Calculated properties

| Compound | Space group | Case | Method | Average volume per atom [A^3/atom] |
|---|---|---|---|---|
| Si5C3 | Amm2, no. 38 | at 4 GPa | TM | 11.7 |